Q: What does HSE06 give for interstitial O near the Al2O3/Ge(001) interface (0.1 Å into the amorphous Al2O3 from interface 2, the lower (001) face of Ge against Al2O3, bonded to 1 Al + 2 Ge at charge 0, bonded to 2 Ge at charge -2) (remark: one site in one model; one charge is only metastable; includes a wider rearrangement of the stack; its rebonding leaves an atom further out short of a bond; the defect moves or rebonds away from this site; not converged with the cell's size; this method missed its lab check; includes rebonding)?
A: The defect level for the vertical transition from charge -1 to 0, measured from the germanium valence band edge is -0.02 eV, the relaxation energy after the vertical transition from charge -1 to 0 is 1.92 eV and the configuration-coordinate difference ΔQ between the 0 and -1 charge states is 28.2 amu^½ Å.

Task: estimate the HSE06 result for a Ge dangling bond (backed by three O) near the interface of GeO2 on Ge(110) (2.0 Å into the amorphous GeO2 from interface 2) (remark: one site in one model; this method missed its lab check).
Answer: defect level for the vertical transition from charge -1 to 0, measured from the germanium valence band edge -0.24 eV, relaxation energy after the vertical transition from charge -1 to 0 0.82 eV and configuration-coordinate difference ΔQ between the 0 and -1 charge states 3.6 amu^½ Å

Q: What does HSE06 give for a Ge dangling bond back-bonded to three Ge atoms near the SiO2/Ge(001) interface (1.0 Å from interface 2 on the Ge side) (remark: one site in one model; one charge is only metastable; this method failed its lab check on Si and SiC)?
A: The defect level for the vertical transition from charge 0 to -1, measured from the germanium valence band edge is 0.34 eV, the relaxation energy after the vertical transition from charge 0 to -1 is 0.41 eV and the configuration-coordinate difference ΔQ between the 0 and -1 charge states is 4.6 amu^½ Å.